First-principles data

Compound; Space group; Case; measured; Theory; Remark; Result
Nb2Mo2SSe7; P3m1; Te substituting for Se (site 5 of 7), 1 in 21; -; DFT-LDA; -; density of states within about 0.4 eV of the Fermi level 0.396 states/eV per atom
Al4P2AsSb; Cm; (010) surface, 8.1 Å film; -; r²SCAN+rVV10; doubtful: it includes the strain energy of another functional's geometry; surface energy 0.89 J/m2
TaNbAsP; Imm2; (100) surface, 10.0 Å film; -; DFT-LDA; -; work function 4.86 eV
Ca3GaAl2Sb; Imm2, no. 44; -; -; DFT (PBE); -; lowest optical phonon at the zone centre (negative if imaginary) 56.35 cm⁻¹
Ti3CuAl2 (001) surface; P2/m, no. 10; 20.4-Å-thick slab; -; DFT-LDA; doubtful; work function 4.62 eV
2H-MoSe2; -; molybdenum-site antimony, 1-in-8 doping, with +3% equibiaxial strain parallel to (0001); -; DFT-LDA; doubtful: the moment doesn't fit the electron count, so bands are partly filled on this k-mesh; "net spin moment of the cell 0.782 μB; largest spin moment on one atom 0.228 μB"
Co2NiSi6 (001) surface; Immm, no. 71; 5.6-Å-thick slab; -; DFT-LDA; -; "mean distance to the nearest neighbour 2.268 Å; distance between the film's outermost nuclei 3.736 Å; shortest distance between two atoms 2.245 Å"
Cs2CoNiCl6; P-3m1, no. 164; -; -; hybrid DFT (HSE06); -; "calculated widest gap near the Fermi level 4.170 eV; calculated gap between filled and empty levels 4.170 eV; largest spin moment on one atom 2.678 μB"
L11 PtCo (11-20) surface; R-3m, no. 166; 5.4-Å-thick slab; -; DFT (PBEsol); -; "density of states within about 0.2 eV of the Fermi level 1.312 states/eV per atom; spin polarisation near the Fermi level -73.72 %; largest spin moment on one atom 2.035 μB"
BiSb3S3Te3; R3m, no. 160; tellurium-site phosphorus (next to 3 Sb), P doping level: 16.7%; -; PBE+D3(BJ); -; "lattice constant a 4.057 Å; lattice constant c 56.19 Å; mean distance from the doped site to its 3 nearest neighbours 2.676 Å; change in volume per atom -4.040 %"
BaNCSCl; P21/m; (010) surface, 4.6 Å film; -; RPBE; -; electron affinity 2.05 eV
HfTiSi4; F222; -; -; SevenNet-l3i5 (machine-learned potential); -; formation energy -0.54 eV/atom
PtCu2 (11-20) surface; P-3m1, no. 164; 6.7-Å-thick slab; -; DFT (PBE); -; density of states within about 0.2 eV of the Fermi level 0.623 states/eV per atom
3R-MoS2; R3m, no. 160; nanosheet, layer number N = 1; -; PBE+D3(BJ); -; cleavage energy 0.53 J/m2
hexagonal Na3Sb; -; antimony-site bismuth, sublattice concentration 1/6; undoped Na3Sb (α, P63/mmc): band gap 1.1 eV; GLLB-SC; -; "calculated widest gap near the Fermi level 1.680 eV; calculated gap between filled and empty levels 1.680 eV"
β-Si3N4; P63/m, no. 176; silicon-site aluminum, sublattice concentration 1/12; -; DFT (PBEsol); -; substitution energy 1.53 eV